Simulation summary

Task: estimate the r²SCAN ΔSCF on r²SCAN+rVV10 geometries result for a Si atom (in Cl4Si2; bonded to 3 Cl and Si) of the adsorbed product of the step O-H* + O-Si(SiCl3)Cl2* → (O)2Si(SiCl3)Cl* + HCl (earlier: Si2Cl6 binds at O-H and loses Cl as HCl; SiCl3 = trichlorosilyl) on OH- and H-passivated Si(100)-2×1 (one of each per dimer, OH lining one side of the row and H the other) (θ = 0.85 nm⁻²) (remark: its lab check passed, but had no case like this; the surface is metastable, as it has a lower form; the product may have lower forms).
Answer: Si 2p3/2 BE (vs. E_vac of the adsorbate-free surface, one-point calibration to experiment) 107.41 eV, Si 2p3/2 relative binding energy (substrate line set to zero) 3.84 eV, ΔBE_initial(Si 2p3/2) vs. substrate peak 2.24 eV and Si 2p3/2 XPS shift due to final-state effects, measured from the substrate's own peak 1.60 eV